We ran r²SCAN on the recoil ejection of SiF from the surface of α-quartz SiO$_{2}$(0001) + 0.7 HF nm⁻² (added to the bare, siloxane-closed surface) (entire SiF fragment knocked perpendicularly away from the surface, initially held by 3 Si–O bonds with its Si atom 1.52 Å lower than the highest atom, lateral cell area 1.44 nm², 0 K) and found that its mean Si-O bond length between it and the substrate before the kick is 1.60 Å, its pre-kick Si-F bond length in the group is 1.57 Å, its total Bader charge of the group before recoil is 2.42 e, its net Bader charge of the kicked silicon atom prior to recoil is 3.25 e and its mean Bader charge ⟨q_O⟩ of its bonding partners before the recoil is -1.61 e.